DFT results

According to r²SCAN, Au substituting for Zn in MgHg2ZnS4 [R3m] (1 in 4) has a substitution energy of 2.70 eV.
At the HSE06 level, Ag substituting for Pd in La2Pd2O5 [P42/m] (1 in 8) shows a substitution energy of 1.69 eV.
According to PBEsol, Bi substituting for Hf in HfTaSe2Te2 [P2/m] (1 in 4) (remark: doubtful: it includes the strain energy of another functional's geometry) has a substitution energy of 3.18 eV.
According to r²SCAN, the Cd_Na defect in sodium indium germanide (NaInGe) [F4̄3m] (1 out of 8) has a substitution energy of 1.18 eV.
At the LDA level, B incorporated on the Zn sublattice in Cd2HgTe4Zn [Amm2] (1 in 4) (remark: doubtful: it includes the strain energy of another functional's geometry) shows a substitution energy of 2.76 eV.
According to r²SCAN+rVV10, Pd substituting for Pt in Ir2Pt [I4/mmm] (1 in 9) has a substitution energy of 0.11 eV.
According to PET-OMat-S (machine-learned potential), the Se_Te defect (3-fold site) in BiTeO₄ [P1] (1 out of 8) has a substitution energy of 1.08 eV.
According to r²SCAN+rVV10, the Zn_Al defect (site 2 of 3) in indium aluminum nitride (InAlN₂) [Cm] (1 out of 8) has a substitution energy of 4.31 eV.